DFT results

## Fe3NiP2 [Pmn21]
WC results
magnetic moment per atom: 0.65 μB per atom

## FeCo2Pd2 (001) surface [C2/m], 10.4 Å thick
GGA-PBEsol results
electron work function: 4.83 eV

## Mg4Zn3O7 [R-3m], Al on the Zn site (site 2 of 2), 16.7% Al doping
GGA-PBE results
calculated largest spacing between adjacent energy levels near the Fermi level: 0.933 eV
calculated ε(lowest unoccupied) − ε(highest occupied): 0.000 eV

## trigonal tellurium [P3121], neutral monovacancy, vs. pure elements, 27 atoms/cell
PBE+D3 results
remark: doubtful: it includes the strain energy of another functional's geometry
defect formation energy: 0.52 eV
experimental value: Te (P3121): vacancy formation energy = 0.8 eV (single crystal, approximate, from quenched-in acceptor concentration attributed to vacancies, quenching)

## CdZn2O3 [P3m1]
GGA-PBE results
a-axis lattice constant: 3.361 Å
lattice parameter c: 8.432 Å

## Sn2AsI [R-3m], (11-20) surface, 4.2 Å film
PET-MAD-S 1.6 (machine-learned potential) results
surface energy γ: 0.22 J m-2

## Zn3S2Se [R3m], neutral S monovacancy (site 1 of 2), vs. pure elements, 24 atoms/cell
GGA-PBEsol results
defect formation energy: 3.75 eV

## ScTaB4 [Pmmm], neutral Sc antisite on the Ta site, biaxial ε_∥ = -1.5% in (001) (parent hex. {10-10}), 24 atoms per cell, pure-element chemical potentials
GGA-PBE results
defect formation energy: -0.09 eV

## W3MoSe7Te [Cm], neutral Mo antisite on the Se site (site 3 of 7), vs. pure elements, 24 atoms/cell
GGA-PBE results
remark: doubtful: it includes the strain energy of another functional's geometry
defect formation energy: 4.92 eV

## Cd3Al2SnO8 [Cm]
GGA-PBE results
formation energy per atom: -1.80 eV/atom

## cotunnite-type barium iodide, Se on the I site (3-fold site), 6.25% Se doping
GGA-PBE results
total magnetization of the cell: 0.998 Bohr magnetons
largest local magnetic moment (spin contribution): 0.413 Bohr magnetons

## HfO2 [P42/nmc], (100) surface, 3.6 Å film
GGA-PBE results
calculated minimum direct energy gap: 3.984 eV
experimental value: bulk HfO2 (phase not stated): smallest direct gap = 5.9 eV

## Sr2ZrTiO6 [P4mm]
GGA-PBE results
V/N: 13.6 Å³ per atom

## Y3TlZnAs4 [P-43m]
GLLB-SC results
conduction-band effective mass: 0.69 m_e

## CoAgSn2 (010) surface [Pmn21], 13.8 Å thick
WC results
density of states N(E) averaged over approximately E_F ± 0.2 eV: 0.675 states/eV per atom

## wurtzite boron phosphide, neutral P monovacancy, 36-atom supercell, P-rich conditions
rVV10 results
remark: doubtful: it includes the strain energy of another functional's geometry
defect formation energy: 5.48 eV

## Sc2InAlO6 [R3], neutral interstitial H, vs. pure elements, 40 atoms/cell
r²SCAN results
defect formation energy: 2.71 eV

## yttrium orthoaluminate (YAlO3) [R-3c]
HSE06@PBE results
calculated energy gap: 6.98 eV

## BaCdAlSi2 [P3m1], neutral Cd monovacancy, vs. pure elements, 30 atoms/cell
SevenNet-l3i5 (machine-learned potential) results
defect formation energy: 0.06 eV

## Ti2AsPCl2 [Pm], sheet, 1 ML
PBE+D3(BJ) results
remark: doubtful
electron affinity (EA): 4.49 eV

## CuAgTl2Sn4P8 [C2]
PET-OMat-S (machine-learned potential) results
polycrystalline shear modulus in the Voigt-Reuss-Hill approximation: 26.31 GPa
Young's modulus (Voigt–Reuss–Hill average): 68.36 GPa
largest normal-mode wavenumber at the simulation cell's Brillouin-zone center: 320.4 1/cm
alloy formation enthalpy from the I-4 parent compounds CuTlSn2P4 and AgTlSn2P4: 4.305 meV/atom

## θ-aluminum oxide (100) surface, 22.7 Å thick
LDA results
average nearest-neighbour interatomic distance: 1.778 Å
distance between the top and bottom atomic planes of the slab: 20.91 Å
min. internuclear distance: 1.741 Å

## Cs2ClBr [R-3m], Se on the Br site, substituted fraction x = 1/7
r²SCAN results
remark: doubtful: it includes the strain energy of another functional's geometry
ΔE_sub: 3.17 eV

## yttrium niobate (YNbO4) [P2/c], (001) surface, 5.3 Å thick
SCAN results
remark: doubtful: it includes the strain energy of another functional's geometry
surface energy γ: 1.01 J m-2

## BiSbSe3 [R3m], sheet, number of layers: 2
revPBE+D3(BJ) results
remark: doubtful
electron affinity (EA): 4.83 eV

## W3Mo2 [I4/mmm], Cr on the Mo site, substituted fraction x = 1/10
GGA-PBEsol results
density of states N(E) averaged over approximately E_F ± 0.4 eV: 0.547 states/eV per atom

## Ca3Ga8 [Immm], Zn on the Ga site (site 2 of 4), 12.5% Zn doping
r2SCAN+SOC results
density of states N(E) averaged over approximately E_F ± 0.4 eV: 0.314 states/eV per atom

## HfZrGe2O8 [C2], In on the Ge site (site 1 of 2), substituted fraction x = 1/4
TPSS results
total magnetization of the cell: 1 Bohr magnetons
largest local magnetic moment (spin contribution): 0.100 Bohr magnetons

## HfZrTiSe6, sheet
HSE results
calculated largest spacing between adjacent energy levels near the Fermi level: 0.839 eV
calculated ε(lowest unoccupied) − ε(highest occupied): 0.839 eV

## dimolybdenum nitride (Mo2N) [R-3m], (11-20) surface, 7.3 Å thick
GGA-PBEsol results
electron work function: 4.18 eV
experimental value: Mo2N (phase not stated): work function = 5.33 eV

## Ni2GeSi (100) surface [Pmn21], 5.0 Å thick
GGA-PBE results
remark: doubtful: it includes the strain energy of another functional's geometry
surface energy γ: 1.76 J m-2

## cuprite copper(I) oxide (111) surface, 5.0 Å thick
LDA results
surface energy γ: 1.23 J m-2